First-principles data

| compound | symmetry | method | remark | result |
|---|---|---|---|---|
| K3Na8Fe(NO3)2(SO4)6·6H2O | R-3, No. 148 | r²SCAN+U+rVV10 | - | computed minimum direct energy gap 2.53 eV |
| α-cesium perrhenate | - | HSE06 | - | computed minimum direct energy gap 5.89 eV; computed energy gap including spin-orbit interaction 5.89 eV; computed minimum direct band gap with spin-orbit coupling 5.89 eV |
| actinium mercury oxide (Ac2HgO4) | C2/m, No. 12 | r2SCAN | - | computed minimum direct energy gap 2.78 eV; computed energy gap including spin-orbit interaction 2.48 eV |
| Ba4Bi2O | I4mm | HSE06 | - | computed minimum direct energy gap 1.07 eV; computed energy gap including spin-orbit interaction 0.49 eV; computed minimum direct band gap with spin-orbit coupling 0.49 eV |
| potassium bismuth oxide (K3BiO4) | P-1, No. 2 | HSE06 | - | computed minimum direct energy gap 2.92 eV; computed energy gap including spin-orbit interaction 2.95 eV; computed minimum direct band gap with spin-orbit coupling 2.95 eV |
| Zn2Mn(PO4)2 | P21/c, No. 14 | HSE06 | - | computed minimum direct energy gap 4.47 eV |
| silver chromium niobium sulfide (Ag2Cr3NbS8) | P2221, No. 17 | HSE06 | - | computed minimum direct energy gap 0.68 eV |
| thallium tin bromide (Tl2SnBr6) | I4/m, No. 87 | HSE06 | - | computed minimum direct energy gap 2.53 eV; computed energy gap including spin-orbit interaction 2.24 eV; computed minimum direct band gap with spin-orbit coupling 2.41 eV |
| Ba3Si2As4 | C2/c, No. 15 | HSE06 | - | computed minimum direct energy gap 1.40 eV; computed energy gap including spin-orbit interaction 1.31 eV |
| K6IBr3Cl2 | C2/m | HSE06 | - | computed minimum direct energy gap 5.39 eV; computed energy gap including spin-orbit interaction 5.17 eV; computed minimum direct band gap with spin-orbit coupling 5.17 eV |
| Cs3Er2PuS6 | C2/m | HSE06 | 4f levels left out | computed minimum direct energy gap 2.62 eV |
| lanthanum titanium fluoride (LaTiF6) | Immm, No. 71 | HSE06 | - | computed minimum direct energy gap 3.13 eV |